At the r²SCAN level, Ca6ZrO8 (space group Fm-3m) shows a magnetic moment per atom of 0.00 μB/atom.
At the r²SCAN level, Tl2Co2Th3 (space group Cmmm) shows a magnetic moment per atom of 0.00 μB/atom.
At the r²SCAN level, Ir2Y2Ge (space group Immm) shows a magnetic moment per atom of 0.00 μB/atom.
At the r²SCAN level, ZrCu4Se4 (space group I-42m) shows a magnetic moment per atom of 0.00 μB/atom.
At the r²SCAN level, Hf3Te4 (space group P63/m) shows a magnetic moment per atom of 0.00 μB/atom.
According to r²SCAN, Hf3TaN (space group Pm-3m) has a magnetic moment per atom of 0.00 μB/atom.
According to r²SCAN, BaSiP2O8 (space group C2/m) has a magnetic moment per atom of 0.00 μB/atom.
According to r²SCAN+rVV10, AgTlCs2F6 (space group Fm-3m) has a magnetic moment per atom of 0.00 μB/atom.
At the r²SCAN+rVV10 level, ordered LiTe0.5S1.5 (space group P21/c) shows a magnetic moment per atom of 0.00 μB/atom.
According to r²SCAN+rVV10, barium magnesium tetrafluoride (space group Cmcm) has a magnetic moment per atom of 0.00 μB/atom.
According to r²SCAN, thallium antimony ditelluride (space group R-3m) has a magnetic moment per atom of 0.00 μB/atom.
At the r²SCAN level, Zn2CuSrGe (space group I4mm) shows a magnetic moment per atom of 0.00 μB/atom.
According to r²SCAN+U, TaWO5 (space group C2/c) has a magnetic moment per atom of 0.00 μB/atom.
At the r²SCAN level, HfTl2S3 (space group P21/m) shows a magnetic moment per atom of 0.00 μB/atom.
At the r²SCAN level, Cu4KSb2 (space group R-3m) shows a magnetic moment per atom of 0.00 μB/atom.
At the r²SCAN+rVV10 level, Be2Si2AsP3 (space group C2) shows a magnetic moment per atom of 0.00 μB/atom.